Calculated properties

We ran r2SCAN on hexagonal Zr$_3$Ti$_2$In$_3$ (space group P6$_3$/mcm) and found that its occupation n_5p per In atom is 2.6 and its occupied In 5p band center relative to the Fermi level is -1.96 eV.
We ran r2SCAN on PdAuSnSb (space group P3m1) and found that its DOS at E$_F$ with SOC is 0.38 per eV per atom.
When tetragonal HfNi$_2$Si$_3$ (space group I4/mmm) is calculated with r2SCAN, the principal EFG component V$_{zz}$ at the Hf site is 3.83 ×10²¹ V/m², the (V$_{xx}$ − V$_{yy}$)/V$_{zz}$ at the Hf site is 0.00, the unsigned quadrupole coupling constant (QCC) of Hf is 312 MHz and the maximum hafnium nuclear quadrupole resonance (NQR) frequency is 66.9 MHz.
When tetragonal VPd$_5$Cu$_2$ (space group I4/mmm) is calculated with r2SCAN, the density of electronic states at ε$_F$ is 0.63 per eV per atom.
We ran r2SCAN on tetragonal TaPd$_{12}$Au$_3$ (space group P4/mmm) and found that its nearest-neighbour Pd–Pd distance is 2.73 angstrom, its shortest Ta–Pd bond length is 2.73 angstrom and its shortest Pd–Au bond length is 2.80 angstrom.
When the 121Sb Mössbauer effect in tetragonal Ba$_2$Sc$_2$Sb$_2$S (space group I4/mmm) is calculated with r²SCAN+rVV10, the isomer shift at Sb nuclei (InSb standard) is 1.35 mm/s, the Sb Mössbauer quadrupole coupling constant e²qQ is 0.35 mm/s, the principal EFG component V$_{zz}$ at the Sb site is -0.80 ×10²¹ V/m² and the (V$_{xx}$ − V$_{yy}$)/V$_{zz}$ at the Sb site is 0.00.
When hexagonal TiCo$_6$P$_4$ (space group P-6m2) is calculated with r2SCAN, the logarithmic derivative of the magnetic moment with respect to volume is 0.90 and the bulk modulus (K) is 230 GPa.
When monoclinic Sr$_2$CrSbO$_6$ (space group C2/m) is calculated with r²SCAN+U, the occupation n_3d per Cr atom is 4.1, the band center ε_3d − E$_{VBM}$ of occupied Cr states is -2.30 eV, the occupation n_5s per Sb atom is 0.6, the band center ε_5s − E$_{VBM}$ of occupied Sb states is -8.68 eV, the occupation n_5p per Sb atom is 1.0 and the band center ε_5p − E$_{VBM}$ of occupied Sb states is -5.49 eV.
We ran r2SCAN on rhombohedral Nb$_3$Mo$_3$Si$_2$ (space group R32) and found that its Nb 4d projected DOS at the Fermi level (states/eV per Nb atom) is 0.33, its Mo 4d projected DOS at the Fermi level (states/eV per Mo atom) is 0.48 and its Si 3p projected DOS at the Fermi level (states/eV per Si atom) is 0.081.
When monoclinic BiSn$_4$S$_7$ (space group Cm) is calculated with r²SCAN+rVV10, the E$_f$ is -0.45 eV atom⁻¹.
When rhombohedral Sr$_2$Cu$_7$ (space group R-3m) is calculated with r2SCAN, the average Bader volume per Sr atom is 17.9 Å3 and the average Bader volume per Cu atom is 16.4 Å3.
When monoclinic C$_4$H$_{20}$MnN$_4$Te$_2$ (space group C2/c) is calculated with r²SCAN+rVV10 shifted to the HSE06 gap, the theoretical energy difference ΔE (absorption onset minus band gap) is 0.22 eV, the energy at which direct absorption first reaches 10 per micrometre is 4.51 eV, the α$_{dir}$(589 nm) is 0.00 per μm and the limiting efficiency of a 0.5-micrometre-thick solar cell based on the direct absorption spectrum is 6.8 %.
When hexagonal CaYPt$_4$In$_2$ (space group P-6m2) is calculated with r2SCAN, the reflectance at 450 nm is 48 %, the reflectance at 550 nm is 50 %, the reflectance at 633 nm is 53 % and the reflectance at 650 nm is 55 %.
We ran r2SCAN on Sr3Zn3Bi (space group P63/m) and found that its unsigned quadrupole coupling constant (QCC) of Bi is 441 MHz and its maximum bismuth nuclear quadrupole resonance (NQR) frequency is 73.5 MHz.
We ran r2SCAN on rhombohedral Y$_2$PtZn$_{16}$ (space group R3m) (remark: metallic, and in good metals electrons carry most of the heat) and found that its K/μ is 1.94, its longitudinal wave speed c$_L$ is 4.60 km/s, its sound velocity v$_T$ (shear mode) is 2.54 km/s, its average elastic wave velocity v$_m$ is 2.83 km/s, its Θ$_D$ is 338 K and its minimum lattice contribution to the thermal conductivity is 0.87 W/mK.
When rhombohedral La$_7$BiBr$_{12}$ (space group R-3m) is calculated with r²SCAN+rVV10, the ħω_p is 1.94 eV, the RMS Fermi velocity is 4.20 ×10⁵ m/s, the electrical resistivity times electron MFP is 57.6 ×10⁻¹⁶ Ω m², the lowest plasma frequency ω$_p$ is 1.91 eV, the largest principal value of ω$_p$ is 1.96 eV and the ρλ along the most favorable axis is 56.4 ×10⁻¹⁶ Ω m².